Simulation summary

Formula; Space group; System; Method; Remark; Result
La2GaN3; C2/c; N on Ga's site; r2SCAN with HSE06 band edges; further charges may be stable; "E(+3/+2) - E_VBM 0.34 eV; E_CBM - E(+3/+2) 2.28 eV; E(0/-2) - E_VBM 1.29 eV; E_CBM - E(0/-2) 1.33 eV"
RbNa2CrF8 (rubidium sodium chromium fluoride); P-1; -; r2SCAN+U; -; magnetization 0.14 T
WNiRhPt3; Cmcm; -; r²SCAN; -; EFG asymmetry (W) 0.67
CrNiAs (chromium nickel arsenide); Pnma; -; r2SCAN with spin–orbit coupling; -; "magnetocrystalline anisotropy K 0.14 MJ/m³; MAE 0.036 meV per magnetic atom; magnetic anisotropy field H_K 0.40 T; magnetic hardness parameter κ 0.48; theoretical (BH)_max 155 kJ/m³"
cubic Laves phase NpIr2; -; 193Ir nuclear gamma resonance (NGR) spectrum; r²SCAN; -; "ΔE_Q(Ir) -3.96 mm/s; principal component of the electric field gradient at the iridium site -25.7 ×10²¹ V/m²; EFG asymmetry (Ir) 0.00"
zirconium titanate; P2/c; V_Zr; r2SCAN with HSE06 band edges; -; E(+4/+3) - E_VBM 0.87 eV
La2B8O15; P2/c; -; GW (G₀W₀@r2SCAN); -; calculated band gap 8.22 eV
BaMoSbO6; P312; -; r2SCAN+U; -; "per-axis rms displacement of Ba atoms from equilibrium at 298 K 0.106 Å; per-axis rms displacement of Mo atoms from equilibrium at 298 K 0.076 Å; per-axis rms displacement of Sb atoms from equilibrium at 298 K 0.076 Å; per-axis rms displacement of O atoms from equilibrium at 298 K 0.101 Å"
Rb6Au2ICl3; C2/m; 197Au nuclear gamma resonance (NGR) spectrum; r2SCAN+rVV10; -; "ΔE_Q(Au) 0.30 mm/s; principal component of the electric field gradient at the gold site 2.83 ×10²¹ V/m²; EFG asymmetry (Au) 0.25"
intermetallic Ba2SrAg; Cmcm; -; r²SCAN; -; "principal component of the electric field gradient at the barium site -1.97 ×10²¹ V/m²; EFG asymmetry (Ba) 0.99; magnitude of C_Q(Ba) 11.2 MHz; highest nuclear quadrupole resonance frequency of barium 6.48 MHz; principal component of the electric field gradient at the strontium site 3.75 ×10²¹ V/m²; EFG asymmetry (Sr) 0.42"
AgNb3O8 (silver niobium oxide); Ibam; V_O, Wyckoff position 8j (0.11, 0.57, 0), chemical potentials set by the decomposition products; r2SCAN with HSE06 band edges; -; defect formation energy of the +2 charge state for E_F at the valence band edge -1.82 eV
OsOBrCl; Imm2; -; r2SCAN+rVV10 shifted to the HSE06 gap; -; real part of the complex refractive index at 589 nm 3.69
LaAuIn4; Cmcm; -; r²SCAN; -; "principal component of the electric field gradient at the gold site 2.35 ×10²¹ V/m²; EFG asymmetry (Au) 0.43"
CuInAl4S8 (copper indium aluminum sulfide); R3m; -; r²SCAN; -; "n (E ⊥ c) 2.519; index of refraction for c-polarized light 2.540"
monolayer WSSe (S side down) on Sb(01-12); -; -; r2SCAN+rVV10; -; sheet-to-surface distance 3.373 Å
BSF; Amm2; -; r2SCAN+rVV10 shifted to the HSE06 gap; -; reciprocal dispersive power 18
TiN (001) bonded to rock salt-type KBr (001); -; -; r2SCAN+rVV10; -; separation between the metal and substrate slabs 3.11 Å
CuAu-ordered InGaP2; P-4m2; V_Ga⁰, Ga-rich conditions; r²SCAN; ends as P on Ga's site beside a vacancy of P; ΔM_net 1 μB
Mn5Rh6Sb (manganese rhodium antimonide); Immm; -; r2SCAN with spin–orbit coupling; -; "magnetocrystalline anisotropy K 0.091 MJ/m³; MAE 0.020 meV per magnetic atom"
CoFeCr4S8 (cobalt iron chromium sulfide); F-43m; -; r²SCAN; -; "cobalt 3d occupation number per atom 7.4; occupied Co 3d band centre relative to the VBM -3.05 eV; iron 3d occupation number per atom 6.3; occupied Fe 3d band centre relative to the VBM -3.32 eV; chromium 3d occupation number per atom 4.7; occupied Cr 3d band centre relative to the VBM -2.77 eV"
CsPuAu2Sb2 (cesium plutonium gold antimonide); P-3m1; -; r2SCAN+rVV10; -; "EFG asymmetry (Cs) 0.03; principal component of the electric field gradient at the gold site 37.0 ×10²¹ V/m²; EFG asymmetry (Au) 0.02"
intermetallic ZrNiRhPt; Pmmm; -; r²SCAN; -; "principal component of the electric field gradient at the platinum site 12.2 ×10²¹ V/m²; EFG asymmetry (Pt) 0.85"
film of Be3Sc on amorphous SiO2; -; -; r²SCAN; a learned potential made the glass; unrelaxed work of adhesion 2.569 J m⁻²
IrO2 in contact with InGaAs2 (110); -; -; r2SCAN with HSE06 band edges; "this method failed a lab check: a barrier's change between two contacts on one III–V crystal; this method failed a lab check: a barrier's change between two nitrides or other such compounds on Si or Ge"; "n-type SBH 0.39 eV; p-type SBH 0.13 eV"
UIrB3 (uranium iridium boride); P6_3/mmc; 193Ir nuclear gamma resonance (NGR) spectrum; r²SCAN; -; "ΔE_Q(Ir) 0.66 mm/s; principal component of the electric field gradient at the iridium site 4.28 ×10²¹ V/m²; EFG asymmetry (Ir) 0.00"
CaSb2Te4; R-3m; -; r2SCAN with spin–orbit coupling; The undoped crystal's own electrons and holes change the coefficient by 10 μV/K or more up to 10¹⁸ per cm³ at 600 K and up to 10¹⁹ at 900 K, and the second set's often at heavier doping and lower temperature too. Those values, of which some even have their sign reversed, hang on the gap, and on giving electrons and holes the same relaxation time. r2SCAN usually makes a gap too narrow. HSE06 gives these bands a gap of 0.53 eV; intrinsic σ/τ along c at 900 K 0.11 ×10¹⁸ per Ω m s
intermetallic Hf2CrCo3; R-3m; -; r²SCAN; -; "magnon stiffness 346 meV Å²; exchange stiffness coefficient 8.7 pJ/m"
intermetallic Sr2Pt4AuSn3; P-4m2; 197Au nuclear gamma resonance (NGR) spectrum; r²SCAN; -; "ΔE_Q(Au) 0.51 mm/s; principal component of the electric field gradient at the gold site 4.79 ×10²¹ V/m²; EFG asymmetry (Au) 0.00"
Ta2Mn2Ir2GaAl; P-4m2; 193Ir nuclear gamma resonance (NGR) spectrum; r²SCAN; -; "ΔE_Q(Ir) -0.44 mm/s; principal component of the electric field gradient at the iridium site -2.51 ×10²¹ V/m²; EFG asymmetry (Ir) 0.93"
BiAsTe3; P21/m; -; r2SCAN with spin–orbit coupling; The undoped crystal's own electrons and holes change the coefficient by 10 μV/K or more up to 10¹⁸ per cm³ at 300 K, up to 10²⁰ at 600 K and up to 10²⁰ at 900 K, and the second set's often at heavier doping and lower temperature too. Those values, of which some even have their sign reversed, hang on the gap, and on giving electrons and holes the same relaxation time. r2SCAN usually makes a gap too narrow. HSE06 gives these bands a gap of 0.40 eV; "S (undoped, second-best conducting axis, 300 K) 27 uV/K; S (undoped, second-best conducting axis, 900 K) -45 uV/K"
intermetallic Ni2Rh4IrPt2; C2/m; -; r²SCAN; -; "magnitude of C_Q(Ir) 106 MHz; highest nuclear quadrupole resonance frequency of iridium 58.6 MHz; principal component of the electric field gradient at the platinum site 3.08 ×10²¹ V/m²; EFG asymmetry (Pt) 0.01"
wesselsite (strontium copper tetrasilicate); -; for T = 300 K; r²SCAN; -; phonon frequency below which 50% of the heat is carried 97 cm⁻¹